Simulation summary

Q: What does HSE06-D3(BJ)//r²SCAN+rVV10 give for the reaction H* → H(g) (desorption of a radical) at a surface As atom on otherwise clean InAs(001)-β2(2×4) surface (a neighbouring As bears nothing, the dimer is a top one, 2.96 nm² cell) (remark: not checked against measurements)?
A: The desorption energy (E_des) is 1.90 eV.

Q: What does HSE give for the Y-Y pair (Y_Al–Y_Al) in sapphire (alumina) (charge +2, spin 1, about C1 symmetry, nucleus: O with 4 Al at 1.88 to 2.02 Å, 2.46 Å from the atom with the most spin)?
A: The smallest-magnitude principal value of the ¹⁷O hyperfine tensor is 1.86 MHz, the intermediate-magnitude principal value of the ¹⁷O hyperfine tensor is 2.01 MHz, the ¹⁷O principal hyperfine coupling constant (largest in magnitude) is -25.9 MHz and the core contribution to the ¹⁷O Fermi contact term is 7.70 MHz.